First-principles data

Pd₄BiSe in C2/m, Mn incorporated on the Pd sublattice (next to 1 Bi, 7 Pd and 3 Se), 1 in 16 / r2SCAN / cell length a 7.371 Å / b-axis length 16.19 Å / unit-cell parameter c 4.650 Å / ⟨d⟩ from the doped site to its 11 NNs 2.853 Å / change in cell volume per atom 0.518 %